Calculated properties

Formula  Symmetry  System  Method  Remark  Maximum site-projected spin moment [μ_B]
ScBi2FeO6  R3, #146  biaxial ε_∥ = +2.25%, (0001) plane  LDA+U  not the ground state  4.205